DFT results

Hg₃STe₂ (space group Imm2, #44), (100) slab, 6.7 Å slab / LDA / surface energy σ 0.29 J m-2
CuF₃ (space group P6₃22, #182), Zn-on-Cu substitution (ZnCu), sublattice concentration 1/6 / B3PW91 / computed largest eigenvalue gap in the neighborhood of the Fermi level 0.733 eV / computed E_gap (HOMO-LUMO) 0.000 eV / net μ_spin per cell 3 μB / largest single-site spin moment (m_max) 1.166 μB
ScCu₅Sn₂ (space group P4/mmm, #123), neutral vacant Sn site (VSn) (12-fold site), 32 atoms/cell / GGA-PBEsol / DOS within ~0.4 eV of EF 0.378 states/eV per atom
Ag₄Zn (space group C2/m, #12), (110) slab, 10.2 Å slab / r²SCAN / mean nearest-neighbour (NN) spacing 2.769 angstrom / z_max − z_min of the slab's atomic positions 9.283 angstrom / shortest interatomic distance 2.720 angstrom
CdZn₃S₂Se₂ (space group Cm, #8), (010) slab, 4.0 Å slab / r2SCAN+D4 / VBM depth below vacuum 6.14 eV
Ni₆InSn (space group P6̄m2, #187), Pd-on-Ni substitution (PdNi) (site 2 of 2), sublattice concentration 1/18 / GGA-PBEsol / energy of substitution -0.20 eV
Ta₂Nb₂W₇Mo (space group P3m1, #156), neutral vacant W site (VW) (next to 4 Ta and 4 W), 36-atom supercell, elemental reference states / r²SCAN / formation energy 4.22 eV
Zr₂Ta₄Mo₂SiGe₃ (space group C2, #5) / MS-PBEl / DOS within ~0.4 eV of EF 0.678 states/eV per atom
Sr₂CuSO₂ (space group Immm, #71) / MACE-MPA-0 (machine-learned potential) (remark: doubtful: the cell and its end members may not have kept one structure) / ΔH_mix relative to Sr₂CuO₃ (Immm) and Sr₂CuS₃ (Immm) 193.0 meV/atom
PtAu (space group P6₃/mmc, #194), neutral vacant Pt site (VPt), Pt-rich environment, 48 atoms per supercell / PET-OMat-S (machine-learned potential) / formation energy 1.08 eV
KSrBrI2 (space group Cmcm), neutral Sr-on-I antisite, 30-atom cell, from the pure elements / GGA-PBEsol / formation energy 5.02 eV
ScSbSe₃ (space group P2₁/m, #11), isolated sheet, 1L / BEEF-vdW / electron affinity 4.85 eV
TiTa2NbC4 (space group I-4m2), (100) surface, 6.6 Å film / HSE12s / DOS within ~0.2 eV of EF 0.254 states/eV per atom
BaLaS₂F (space group P4/nmm, #129) / PET-MAD-S 1.6 (machine-learned potential) (remark: without LO-TO splitting) / highest optical phonon frequency at Γ 369 cm⁻¹
CoNi2Cu (space group I4/mmm) / r²SCAN / DOS within ~0.2 eV of EF 0.993 states/eV per atom / mean Fermi speed 2.595 10⁵ m/s / spin polarisation of the electronic states near the Fermi level -72.76 % / largest single-site spin moment (m_max) 2.064 μB
Fe₃As (space group P6₃/mmc, #194), (0001) slab, 6.3 Å slab / LDA (remark: doubtful: it includes the strain energy of another functional's geometry) / surface energy σ 1.89 J m-2